Q: What does DFT (PBEsol) give for ZnNdPO (space group No. 166)?
A: The formation energy from the elements is -1.8 eV atom⁻¹.

Task: estimate the SevenNet-l3i5 (machine-learned potential) result for TiHf₃S₆Se₂ (space group No. 12) (remark: doubtful: it includes the strain energy of another functional's geometry).
Answer: formation energy from the elements -1.4 eV atom⁻¹

Task: estimate the DFT-LDA result for TiZnCu₂Se₄ (space group No. 121) (remark: doubtful: it includes the strain energy of another functional's geometry).
Answer: formation energy from the elements -0.5 eV atom⁻¹

Q: What does MACE-MPA-0+D3(BJ) (machine-learned potential) give for TiMg₈Si₃Se₁₆ (space group No. 6)?
A: The formation energy from the elements is -1.0 eV atom⁻¹.

Experimentally, InN (P63mc) has a formation enthalpy of -4.8 kcal/mol (298 K).
Q: What does PET-MAD-S 1.6+D3(BJ) (machine-learned potential) give for indium nitride (space group No. 136)?
A: The formation energy from the elements is -0.1 eV atom⁻¹.

Task: estimate the DFT (PBEsol) result for PbSc₂Sb (space group No. 63).
Answer: formation energy from the elements -0.7 eV atom⁻¹

Task: estimate the DFT (r2SCAN) result for BiCo₂O₆ (space group No. 162).
Answer: formation energy from the elements -1.1 eV atom⁻¹

Task: estimate the SevenNet-l3i5 (machine-learned potential) result for HfZrW4 (space group F-43m).
Answer: formation energy from the elements -0.2 eV atom⁻¹

Q: What does DFT (PBEsol) give for Ti₃HfGe₂ (space group No. 164)?
A: The formation energy from the elements is -0.6 eV atom⁻¹.

Q: What does rVV10 give for C6H22F4N2Sn (space group P-1)?
A: The formation energy from the elements is -0.6 eV atom⁻¹.

Task: estimate the MACE-MPA-0 (machine-learned potential) result for Cd₂Ge₃O₈ (space group No. 12).
Answer: formation energy from the elements -1.7 eV atom⁻¹

Task: estimate the DFT-LDA result for Ga₃In₃P₂As₄ (space group No. 156).
Answer: formation energy from the elements -0.2 eV atom⁻¹